First-principles data

crystal & symmetry & method & result \\
\hline
CoPtP & P4/nmm & DFT-r2SCAN & density 12.58 g/cm3; E$_{hull}$ (compound itself excluded from the hull) 50 meV/atom; cohesion energy 5.02 eV atom⁻¹; density of states at the Fermi energy 0.24 per eV per atom \\
Ga1 Hf3 In1 N2 & P2/m, no. 10 & DFT-r2SCAN & magnetic moment 0.00 Bohr magnetons per atom \\